First-principles data

r²SCAN gives an O atom (bonded to 2 In and 1 Ga; 3.76 Å from the defect) at an O vacancy holding one H (charge -1; as H on metal; the missing O was bonded to 2 In and 1 Ga; nearest metals In at 1.9 Å, Ga at 1.9 Å, In at 2.1 Å, Zn at 3.9 Å and Zn at 3.9 Å) in amorphous InGaZnO₄ with a low mass density of 5.53 g cm⁻³ (remark: such values missed their lab check; a learned potential made the glass; metals trap two of the electrons, and in HSE06 such forms are almost never as stable as charge +1) a quadrupole coupling C_Q of ¹⁷O of 5.01 MHz and a field-gradient asymmetry η of 0.22.